DFT results

## amorphous SiO2 with 4.1 OH/nm², MoCl5 adsorbed on a full inhibitor layer of pinacolborane (bound by HBpin + H* → BC6H12O2* + H2; 2.8 per nm²), at a gas pressure of 10 Pa, in a 1.45 nm² simulation cell
transition-state theory on r²SCAN+rVV10 results
remark: not checked against measurements; one patch of a glass that a learned potential made; the reference layer relaxed to a lower form; the slab has a lower form; with estimated vibrations
log10 of the equilibrium fractional coverage by the intact molecule at 400 °C, ignoring reactions: -8.9

## a-Si3N4 with an areal density of 4.3 per nm² for NH2 and 4.3 per nm² for NH, tetrakis(dimethylamido)hafnium adsorbed on a full inhibitor layer of dichlorodimethylsilane (bound by SiMe2Cl2 + H* → SiC2H6Cl* + HCl; 2.6 per nm²), at a gas pressure of 10 Pa, in a 1.16 nm² simulation cell
transition-state theory on r²SCAN+rVV10 results
remark: not checked against measurements; one patch of a glass that a learned potential made; the slab has a lower form; with estimated vibrations
log10 of the equilibrium fractional coverage by the intact molecule at 250 °C, ignoring reactions: -8.7